1. WC-type ZrSe: r2SCAN meta-GGA cell volume per atom 20 Å^3/atom
2. C14 HfAl2 in P63/mmc: r2SCAN meta-GGA cell volume per atom 17 Å^3/atom